Al2SiO5 in Pnnm, orthorhombic, +3% axial strain in the [001] direction; rigid-ion Morse (force field); energy relative to the unstrained structure: 7.412 meV per atom; uniaxial normal stress (compression negative): 7.402 GPa
C15 TaCo2; GGA-PBE; magnetic moment: 0.25 μ_B/atom